crystal; symmetry; system; method; result
AuSbV2O7; C2; +1.5% biaxial strain in the (001) plane; PBEsol; mean electron effective mass 1.86 electron masses
InCu; Pm-3m; -; PBE; volume 18.0 Å³ per atom
RuCo2Si6; P-3m1; -; MACE-MPA-0 (machine-learned potential); "shear modulus (Hill average) 34.55 GPa; Young's modulus (Hill average) 97.20 GPa; elastic constant C11 229.8 GPa; elastic constant C12 141.2 GPa; elastic constant C13 142.9 GPa; elastic constant C33 246.9 GPa"
Ga3Al3NAs5; Pmm2; -0.8% biaxial strain in the (001) plane; HSE06@PBE; calculated band gap 1.11 eV